{"formula": "InFePBr", "sg": "P4mm, No. 99", "case": "cell parameters taken from InScPBr", "xc": "rev-vdW-DF2", "mean distance to the closest neighbouring atom [Å]": 2.707, "average Fe-site bond length (4 nearest neighbors) [Å]": 2.566}
{"formula": "NbP", "sg": "Fm-3m", "xc": "DFT (PBEsol)", "mean density of states in a window of roughly ±0.2 eV centred on E_F [states/eV per atom]": 0.729, "isotropic shear modulus μ (Hill approximation) [GPa]": 88.50, "polycrystalline Young's modulus (Hill) [GPa]": 229.1, "E − E(I41md) [meV/atom]": 413.6, "Poisson's ratio (Hill)": 0.294, "longitudinal acoustic velocity (polycrystalline average) [km/s]": 6.832}
{"formula": "Si8C5Ge3", "sg": "Pm, No. 6", "xc": "SevenNet-l3i5 (machine-learned potential)", "lowest optical phonon frequency at Γ (imaginary shown as negative) [cm^-1]": 78.28}
{"formula": "ordered Sn0.5Si0.5O2", "sg": "P-3m1, No. 164", "xc": "HSE06@PBE", "theoretical bandgap energy [eV]": 3.50}